Computed values

## LaRh2P2 (P4/nmm)
DFT-r2SCAN results
formation energy: -1.2 eV per atom

## monoclinic Na3BiO4 (P2/c)
DFT-r2SCAN results
formation energy: -1.5 eV per atom
observed: formation enthalpy -288 kcal/mol (298 K)

## tetragonal ordered CdSn0.5Ge0.5As2 (I-4)
r2SCAN+rVV10 results
formation energy: -0.2 eV per atom

## trigonal La6NiGe2S14 (P3)
DFT-r2SCAN results
formation energy: -1.8 eV per atom

## rhombohedral Pt2Te3 (R-3m)
r2SCAN+rVV10 results
formation energy: -0.4 eV per atom

## BaYCuTe3 (Cmcm)
r2SCAN+rVV10 results
formation energy: -1.5 eV per atom

## monoclinic ordered CuAlTe0.5Se1.5 (C2)
DFT-r2SCAN results
formation energy: -0.7 eV per atom

## rhombohedral Sr4MgRe2O12 (R-3m)
DFT-r2SCAN results
formation energy: -2.7 eV per atom

## trigonal In4Sb2S9 (P-3c1)
DFT-r2SCAN results
formation energy: -0.5 eV per atom

## monoclinic ordered CuGaTe1.5S0.5 (C2)
r2SCAN+rVV10 results
formation energy: -0.4 eV per atom

## CaCO3 (P321)
DFT-r2SCAN results
formation energy: -2.4 eV per atom
observed: CaCO3 (R-3c): formation enthalpy -1207.6 kJ/mol (298 K)

## orthorhombic BaLaGa3O7 (Cmm2)
DFT-r2SCAN results
formation energy: -2.7 eV per atom

## Ag2AsPSe4 (P1)
r2SCAN+rVV10 results
formation energy: -0.1 eV per atom

## orthorhombic ordered Ga0.2Al0.8P (Imm2)
DFT-r2SCAN results
formation energy: -0.7 eV per atom

## trigonal BaAlGeH (P3m1)
DFT-r2SCAN results
formation energy: -0.6 eV per atom

## orthorhombic NaGe3P3 (Pmc2_1)
DFT-r2SCAN results
formation energy: -0.2 eV per atom